Calculated properties

Sr2Au6Ga3 [R-3c, no. 167], DFT-r2SCAN optimised crystal structure | LAK | areal ballistic conductance for transport normal to the (0001) plane: 0.236 ×10¹⁵ S/m² | areal ballistic conductance for transport normal to the (10-10) plane: 0.273 ×10¹⁵ S/m² | areal ballistic conductance for transport normal to the (11-20) plane: 0.275 ×10¹⁵ S/m² | areal ballistic conductance for transport normal to the (10-11) plane: 0.274 ×10¹⁵ S/m²
fully H-covered Si(111) surface (one terminal H per first-layer Si), loss peak (mostly the Si-H stretch of SiH bonded to three Si) in the infrared difference spectrum (after less before, reacting groups only, field normal to the surface, 20 cm-1 line width) of the step Si-H* + MoO2Cl2 → Si-MoO2Cl* + HCl, 1.2 nm² supercell | r2SCAN+rVV10 (remark: the product may have lower forms) | band position (harmonic approximation): 2150 cm⁻¹
HfO2 [Pca21], Si on Hf's site, in its lowest form at each charge | r2SCAN meta-GGA (remark: not checked against measurements) | lowest principal elastic dipole moment at charge 0 (positive sign: defect expands the lattice): -12.8 eV | middle principal value of the elastic dipole tensor P_ij at q = 0 (positive = expands the crystal): -6.8 eV | largest eigenvalue of the defect force-dipole tensor at charge 0 (positive when the defect expands the lattice): 7.0 eV
oxidation of the Si–Ge bond in the SiGe cluster model SiH2F-GeH3 by HO2⁻ in water, 1 M etchant, +3 explicit H2O, multi-step oxidation | ωB97M-V/SMD//B3LYP-D4 (remark: this method missed its lab check; no saddle was found, so a constrained structure stands in for it; in ωB97M-V/SMD it lies below a neighboring minimum, so is no barrier from that side) | Gibbs free energy of the first transition state (Si-O bond formation) relative to the separated reactants at 25 °C: 14.9 kJ/mol
wurtzite AlN [P63mc], As on Al's site, in the growth that favours it most, with chemical potentials relative to the elements of 0 eV for As and -2.23 eV for Al | r2SCAN with HSE06 band edges (remark: not checked against measurements) | ΔE_f(q = +2) with the Fermi energy at the VBM: -2.06 eV | ΔE_f(q = +1) with the Fermi energy at the VBM: 1.37 eV | ΔE_f(q = 0) with the Fermi energy at the VBM: 4.47 eV | ΔE_f(q = -1) with the Fermi energy at the VBM: 9.09 eV | ΔE_f(q = -2) with the Fermi energy at the VBM: 13.72 eV | formation energy ΔE_f with the Fermi level at the center of the bandgap: 3.53 eV
monoclinic ZrO2, Si-for-Zr substitution (Si_Zr), overall spin moment 0 μB when the defect charge is 0, 1 μB when it is -1, metastable arrangement when it is -1 | HISS (remark: from an extrapolated curve; such barriers missed their lab check, and real ones can be far lower) | ΔE_b for electron capture, q = 0 (classical, from potential energy curves along the configuration coordinate): 0.12 eV | Marcus barrier height for electron trapping at the defect with charge 0: 0.13 eV
bare, unpassivated amorphous InGaZnO4, Si atom (in ClH2Si; bonded to 2 H and Cl, and to O of the surface) of reacted SiH2Cl2 (split into ClH2Si (on O and Zn) and Cl (on Ga)), surface coverage 0.86 nm⁻² | HSE06 ΔSCF on r2SCAN+rVV10 geometries (remark: its lab check passed, but had no case like this; one small patch, and a learned potential made the glass; other products may be lower) | Si 2p3/2 core-electron binding energy (CEBE) from the adsorbate-free substrate's vacuum level on a scale anchored to one measured line: 108.18 eV
zinc-blende GaSb [F-43m], interstitial Mo | HSE06 hybrid DFT | nearest-neighbour Mo–Ga distance, charge state +2: 2.65 Å | nearest-neighbour Mo–Ga distance, charge state +1: 2.60 Å | nearest-neighbour Mo–Ga distance, charge state 0: 2.60 Å
O-transfer step from adsorbed CH2CHCHCH2O to the Rh(111) surface, CH2CHCHCH2O* → CH2CHCHCH2* + O* | RPBE//rev-vdW-DF2 | energy barrier for the surface reaction from the adsorbed initial state: 0.71 eV
Be-doped monoclinic Hf0.5Zr0.5O2 (P21/c) with Be on 9.38% of cation sites and charge-compensating vacancies on 4.69% of O sites, stress-free, Zr15Hf14Be3O61 SQS supercell, one configuration | r2SCAN meta-GGA | mean static k value at fixed strain: 17.4 | smallest eigenvalue of the static ε_r tensor at zero strain change: 15.4 | middle eigenvalue of the static dielectric tensor at fixed strain: 17.9 | largest principal static dielectric constant at fixed strain: 18.9
a 2-atom Mo cluster on Mo(110), lowest form found, unreacted with the surface | RPBE (remark: the same calculation in r2SCAN+rVV10 missed its lab check) | energy gain per atom on clustering of isolated adatoms (positive if clustering is favourable): 0.18 eV | ΔE for detaching one adatom to infinite separation on the surface: 0.36 eV | energy per atom relative to the bulk metal: 0.76 eV | E_b = (E_slab + n E_atom − E_cluster/slab)/n: 4.89 eV
gaseous RhCl(CO)2, 10 Pa diluted in 100 Pa N2 | CCSD(T)//PBE0-D3(BJ) (remark: not checked against measurements) | base-10 logarithm of the equilibrium fraction of formula units that are monomeric at 100 °C: -10.7 | base-10 logarithm of the equilibrium fraction of formula units that are monomeric at 200 °C: -6.9 | base-10 logarithm of the equilibrium fraction of formula units that are monomeric at 300 °C: -4.4 | base-10 logarithm of the equilibrium fraction of formula units that are monomeric at 400 °C: -2.7
clean α-Al2O3(0001) surface, surface Al atom (bonded to 3 O, and to F of the adsorbate; 0.6 Å above the adsorbate-free surface's top heavy atom) beside intact adsorbed MoF6, surface coverage 0.73 nm⁻² | r2SCAN+rVV10 (remark: partly dissociated, with a bond stretched by over 18%; at best metastable, as a reacted form is lower; a bond of the surface opens) | d_min(Al–O): 1.69 Å | largest bonded Al–O distance: 1.92 Å | Al–F(ads) bond length: 1.72 Å
gaseous Ru(OMe)⁻, quintet, anion of: methoxoruthenium | ωB97M-V//ωB97X-D3(BJ) (remark: the triplet is spin-contaminated, so the true gap may differ much; a ground state's spin is unsure) | electronic energy difference (triplet minus quintet): 0.10 eV
amorphous In-Ga-Zn-O (In:Ga:Zn = 1:1:2), O atom (bonded to 1 Ga and 2 Zn at 1.84 to 1.95 Å), defect-free quenched configuration #2 | r2SCAN meta-GGA (remark: such values missed their lab check; a learned potential made the glass) | C_Q (e²qQ/h) of ¹⁷O: 3.65 MHz | asymmetry η_Q of the quadrupole coupling tensor: 0.37
diamond-cubic Ge (Fd-3m) with 3.12% of its atoms replaced by Tl (1.4×10²¹ cm⁻³), non-SOC calculation, ordered array of neutral impurities, host at its undoped r2SCAN lattice constants, conduction band edge defined at L | r2SCAN meta-GGA (remark: not checked against measurements) | ΔE_C on doping, lowest sublevel of the split edge: 0.048 eV | spectral weight (split conduction band edge, lowest level): 71 % | doping-induced shift of the second-lowest level of the split conduction band edge: 0.286 eV | unfolded spectral weight of the second-lowest component of the split conduction band minimum: 21 %